First-principles data

* W2MoO9 (Cmmm), (001) plane strained biaxially by +1.6%, remaining dimensions unchanged: DFT-PBEsol (remark: doubtful: the gap is so narrow that the bands may be inverted) electron effective mass 0.23 m_e
* GaP (gallium phosphide): PBEsol+D3 electron effective mass 0.31 m_e [observed: electron mass 0.25 m_e (n-type, cyclotron mass, B along [100], pulsed-field cyclotron resonance)]
* Cs6OCl4 (R-3c), +2% uniaxial strain along [0001], other dimensions held: DFT-r2SCAN electron effective mass 0.43 m_e
* Zn4SSe2Te (Aem2): DFT-PBEsol electron effective mass 0.09 m_e
* InSe (indium monoselenide), two-dimensional crystal, ε_biax = -1.5% in plane: TPSS electron effective mass 0.20 m_e
* PbCdSSe (R3m), at a pressure of 1 GPa: revPBE+D3(BJ) electron effective mass 0.22 m_e
* LaScSi2O7 (C2), at a pressure of 12 GPa: DFT-PBEsol (remark: doubtful) electron effective mass 2.20 m_e
* PbSiF6 (R-3), -0.5% biaxial strain in the (10-10) plane: DFT-PBEsol electron effective mass 0.86 m_e
* Na2PtH4 (I4/mmm), (100) plane strained biaxially by +3%, remaining dimensions unchanged: DFT-PBEsol electron effective mass 0.53 m_e
* KNbSe3 (R3m): DFT-r2SCAN (remark: doubtful) electron effective mass 0.42 m_e
* HfZrO4 (HZO) (Pc): GLLB-SC electron effective mass 2.25 m_e
* TiSi2O6 (C222), -2.25% biaxial strain parallel to (100): DFT-PBEsol electron effective mass 2.74 m_e